formula & symmetry & case & functional & remark & theoretical bandgap energy [eV] & observed \\
\hline
Ta$_5$Sb & Cmmm & - & SCAN & - & 0.00 & - \\
Sc$_4$As$_2$Se$_3$ & C2/m & +1.5% [010] uniaxial strain & HSE06 & - & 0.82 & - \\
SrRuFeO$_6$ & P$\bar{3}$1c & biaxially strained by -4.5% in the (0001) plane & M05 & doubtful & 2.63 & - \\
Ca2Co2Cu & Immm & spins up-up-down & N12 & - & 0.00 & - \\
Cd$_3$Zn$_3$TeS$_3$Se$_2$ & Cm & - & evGW0@r2SCAN & - & 1.89 & - \\
CuNiO$_2$ & Pmmm & +1% [010] uniaxial strain & HSE06 & - & 0.00 & CuNiO2 (phase not stated): band gap = 2.4 eV (sol-gel film, grain size 115 nm) \\
Cu$_2$HgIn$_2$Se$_5$ & Cm & - & r2SCAN+D3(BJ)-ATM & - & 0.00 & - \\
Ba$_2$Bi$_2$O$_5$ & Ima2 & biaxially strained by -4.5% in the (001) plane & PBEsol & - & 1.02 & - \\
SiS$_2$ & C2 & - & LC-ωPBE & - & 9.43 & - \\
Al5PAs3Sb & C222 & C2 order with 40% unlike pairs & PBEsol & doubtful: a label or description may not fit the structure that was computed & 0.89 & - \\
NaO2Cl & Cmcm & - & vdW-DF2 & - & 1.83 & - \\
WPd$_2$NiGe$_2$ & P$\bar{4}$m2 & at a pressure of 3 GPa & r²SCAN & - & 0.00 & - \\
HfTiS$_3$Se & Pm & biaxially strained by +0.5% in the (100) plane & OFR2 & - & 0.26 & - \\
LaH$_2$I & R$\bar{3}$m & - & PBEsol+D3(BJ) & - & 1.92 & - \\
Hg3SSe2 & P3m1 & - & CAM-B3LYP & - & 2.24 & - \\
GaIn$_3$P$_3$As & Pm & - & B3PW91 & - & 1.33 & - \\